[PBEsol ΔSCF on r2SCAN+rVV10 geometries] bare Rh(111), surface Rh atom (bonded to H and 9 Rh, and to B of the adsorbate; 0.1 Å above the adsorbate-free surface's top heavy atom; one of 3 alike) beside intact adsorbed BH3, coverage 1.01 per nm² (remark: its lab check passed, but had no case like this): core-level Rh 3d5/2 binding energy (from the Fermi level, calibrated to one measured line) = 307.13 eV, core-level Rh 3d5/2 binding-energy shift (relative to the substrate's own line) = -0.08 eV